hexagonal La2AuAgSi2 (space group P-6m2) by SevenNet-0 (machine-learned potential) => volume 23.8 Å³ per atom
ZrIr (space group P4/mmm) by LDA => elastic Debye temperature 252.5 K
rhombohedral V9Re4 (space group R-3m) by HSE06 => computed band gap 0.00 eV
Mg4Pt3Hg (space group P4/mmm) by r2SCAN => energy of formation -0.73 eV per atom
orthorhombic Ba4MnCuSi6 (space group Fmm2) by HSE06 (remark: not the ground state) => net moment 0.36 μB per atom
rhombohedral SrAsH (space group R3m), +0.75% biaxial strain in the (0001) plane by PBEsol+D3 => volume 21.1 Å³ per atom
cubic CoGe (space group F-43m) by r2SCAN => density 6.172 g/cm³, mean distance to the nearest neighbour 2.257 Å, lattice constant a 5.212 Å, shortest distance from Co to another atom 2.257 Å [lab value: CoGe (Ni3Sn4 type, C2/m): density 8.24 g/cm³ (pycnometric)]
cubic PdTaF6 (space group Fm-3m) by SOGGA => longitudinal speed of sound in a polycrystal 3.066 km/s, transverse speed of sound in a polycrystal 0.545 km/s, elastic Debye temperature 69.24 K
PbH3F2NOS (space group P-1), at 0.5 GPa by rVV10 => volume 13.7 Å³ per atom
tetragonal Tl5CuO2Te (space group P4/mmm) by LDA+U => density of states within about 0.2 eV of the Fermi level 0.255 states/eV per atom
calcite-type InBO3 (space group R-3c), +2% uniaxial strain along [1-100] by PBEsol => mean electron mass 0.43 electron masses
NiAgGa4 (space group P4/mmm), -3% uniaxial strain along [001] by BEEF-vdW => volume 18.1 Å³ per atom